SnLiCsBr5Cl [P1, no. 1] by HSE06 → average distance from Br to its 2 nearest neighbors 2.694 Å